r2SCAN-D4/SMD//B3LYP-D4 gives Si-Br cleavage in Si(SiH3)3-Br by F⁻ (halogen-etched Si cluster model, aqueous) (+1 explicit H2O, [etchant] = 1 M, associative route) (remark: this method missed its lab check; the change with temperature is unreliable; rough, as its top isn't a saddle; with so few waters the barrier may be far off) a log10 of the per-bond transition state theory rate in s⁻¹ at 80 °C in 1 M etchant of 8.6.
LC-ωPBE-D3(BJ)/SMD//B3LYP-D4 gives the aqueous cleavage of the Hf-O bond of Hf(OH)3-OZr(OH)3 (a cluster model of doped or mixed HfO2) by water (model with 3 extra explicit waters, bond hydrolysis in pure water) (remark: this method missed its lab check; the change with temperature is unreliable; the metal has fewer neighbors than in many solids, so may react far more easily than its film; the metal may hold too few waters; ωB97M-V's barriers on metals are below measured ones; forms with a further bridge, which can be much lower, were left out) a log10 of the Eyring rate constant per bond (s⁻¹) in pure water at 80 °C of 4.8 and a log10 of the Eyring rate constant per bond (s⁻¹) in pure water at 160 °C of 6.1.
LC-ωPBE-D3(BJ)/SMD//B3LYP-D4 predicts that the oxidative attack of H2SO5 on the Si–Ge bond of the SiH(GeH3)(OH)–GeH3 cluster model of SiGe in water (+3 explicit H2O, [preassociated etchant] = 1 M, stepwise oxidation) (remark: this method missed its lab check; the change with temperature is unreliable; ωB97M-V's barriers for Ge and SiGe are far above those from measured etch rates) has a lg(k/s⁻¹) per bond from Eyring theory at 80 °C and c(preassociated etchant) = 1 mol/L of -4.8 and a lg(k/s⁻¹) per bond from Eyring theory at 130 °C and c(preassociated etchant) = 1 mol/L of -3.7.
PBE0-D3(BJ)/SMD//B3LYP-D4 gives B–O bond cleavage in B(OH)2-OSi(OH)3 (a borosilicate glass cluster model) by HF2⁻ in aqueous solution (no added explicit waters, c(etchant) = 1 mol dm⁻³, via an associative pathway) (remark: this method missed its lab check; the change with temperature is unreliable; with so few waters the barrier may be far off) a log10 of the per-bond transition state theory rate in s⁻¹ at 80 °C in 1 M etchant of 3.9.
ωB97M-V/C-PCM//B3LYP-D4 gives the aqueous cleavage of the Si-O bond of SiH2(SiH3)-OH (a cluster model of silicon) by water (helped by H3PO4) (explicit solvation by 3 further H2O, 1 mol dm⁻³ etchant, by an associative mechanism) (remark: this method missed its lab check; the change with temperature is unreliable) a log10 of the per-bond transition state theory rate in s⁻¹ at 80 °C in 1 M etchant of 0.9 and a log10 of the per-bond transition state theory rate in s⁻¹ at 160 °C in 1 M etchant of 1.5.
ωB97M-V/C-PCM//B3LYP-D4 predicts that Ge-H bond oxidation by H2O2 with HCl in aqueous solution, Ge(SiH3)3-H cluster model of SiGe (3 more explicit waters, c(etchant) = 1 mol/L, etchant preassembled, oxidation in one step) (remark: this method missed its lab check; the change with temperature is unreliable; ωB97M-V's barriers for Ge and SiGe are far above those from measured etch rates) has a lg(k/s⁻¹) per bond from Eyring theory at 80 °C and c(preassociated etchant) = 1 mol/L of -7.1.
r2SCAN-D4/SMD//B3LYP-D4 predicts that the aqueous Ge(OH)3-OGe(OH)3 + F⁻ reaction (Ge–O cleavage, GeO2 cluster model) (+1 explicit H2O, [etchant] = 1 M, associative route) (remark: this method missed its lab check; the change with temperature is unreliable; with so few waters the barrier may be far off) has a log10 of the per-bond transition state theory rate in s⁻¹ at 80 °C in 1 M etchant of 4.5.
r2SCAN-D4/SMD//B3LYP-D4 predicts that the cleavage of the Si–O bond in SiF3-OH by aqueous H2PO4⁻ (explicit solvation by 3 further H2O, 1 mol dm⁻³ etchant, by an associative mechanism) (remark: this method missed its lab check; the change with temperature is unreliable) has a log10 of the per-bond transition state theory rate in s⁻¹ at 80 °C in 1 M etchant of 6.8 and a log10 of the per-bond transition state theory rate in s⁻¹ at 160 °C in 1 M etchant of 7.7.
LC-ωPBE-D3(BJ)/SMD//B3LYP-D4 gives Ge–N bond cleavage in GeF3-NHGe(OH)3 (a cluster model of an oxidized germanium nitride surface) by HF in aqueous solution (explicit solvation by 3 further H2O, 1 mol dm⁻³ etchant, by an associative mechanism) (remark: this method missed its lab check; the change with temperature is unreliable) a log10 of the per-bond transition state theory rate in s⁻¹ at 80 °C in 1 M etchant of 4.5.
PBE0-D3(BJ)/SMD//B3LYP-D4 gives hydrolytic cleavage of the zinc–selenium bond of the ZnSe model compound Zn(OH)(H2O)2-SeH by H2O in an aqueous medium (model with 3 extra explicit waters, bond hydrolysis in pure water) (remark: this method missed its lab check; the change with temperature is unreliable; the metal has fewer neighbors than in many solids, so may react far more easily than its film; the metal may hold too few waters; ωB97M-V's barriers on metals are below measured ones) a log10 of the Eyring rate constant per bond (s⁻¹) in pure water at 80 °C of 4.6 and a log10 of the Eyring rate constant per bond (s⁻¹) in pure water at 160 °C of 5.6.
PBE0-D3(BJ)/SMD//B3LYP-D4 gives the aqueous cleavage of the Si-O bond of SiF3-OSO2OH (a cluster model of SiO2 in sulfuric acid) by water (helped by H3PO4) (explicit solvation by 3 further H2O, 1 mol dm⁻³ etchant, by an associative mechanism) (remark: this method missed its lab check; the change with temperature is unreliable; a lower path may exist) a log10 of the per-bond transition state theory rate in s⁻¹ at 80 °C in 1 M etchant of 8.2.
LC-ωPBE-D3(BJ)/SMD//B3LYP-D4 gives the oxidative attack of H2O2 on the Si–Ge bond of the SiH2(GeH3)–GeH3 cluster model of SiGe in water (one-step oxidation at an etchant concentration of 1 mol/L, without further explicit waters) (remark: this method missed its lab check; the change with temperature is unreliable; ωB97M-V's barriers for Ge and SiGe are far above those from measured etch rates) a log10 of the per-bond transition state theory rate in s⁻¹ at 80 °C in 1 M etchant of -14.9.
r2SCAN-D4/SMD//B3LYP-D4 gives aqueous-phase scission of the aluminum–arsenic bond in Al(OH)2(H2O)-AsH2 (a molecular model for AlAs) by HF (plus 3 explicit H2O, etchant conc. 1 M, route beginning with attachment of the incoming group to the metal) (remark: this method missed its lab check; the change with temperature is unreliable; the metal has fewer neighbors than in many solids, so may react far more easily than its film; the metal may hold too few waters; ωB97M-V's barriers on metals are below measured ones) a log10 of the per-bond transition state theory rate in s⁻¹ at 80 °C in 1 M etchant of 6.8.
LC-ωPBE-D3(BJ)/SMD//B3LYP-D4 gives Si-H bond oxidation by aqueous ClO⁻ (SiGe cluster model SiH2(GeH3)-H) (microsolvated by 3 additional H2O, c(etchant) = 1 mol/L, oxidation in multiple steps) (remark: this method missed its lab check; the change with temperature is unreliable; only the oxidant's O transfer was searched, and its Cl transfer may be much faster) a log10 of the per-bond transition state theory rate in s⁻¹ at 80 °C in 1 M etchant of -6.1.
r2SCAN-D4/SMD//B3LYP-D4 predicts that aqueous Si-O scission with H2F3⁻ as the etching species (Si(OH)2F-OSi(OH)3 cluster for SiO2) (explicit solvation by 3 further H2O, 1 mol dm⁻³ etchant, by an associative mechanism) (remark: this method missed its lab check) has a log10 of the per-bond transition state theory rate in s⁻¹ at 25 °C in 1 M etchant of 7.0.
ωB97M-V/C-PCM//B3LYP-D4 gives Si–N bond cleavage by aqueous H2F3⁻ in the silicon nitride cluster model Si(NH2)(OH)2-N(SiH3)2 (explicit solvation by 3 further H2O, 1 mol dm⁻³ etchant, by an associative mechanism) (remark: this method missed its lab check; the change with temperature is unreliable; probably overstates the barrier, as another protonated group would leave first; ωB97M-V's Si-N barriers are far below those from measured etch rates) a log10 of the per-bond transition state theory rate in s⁻¹ at 80 °C in 1 M etchant of 7.1.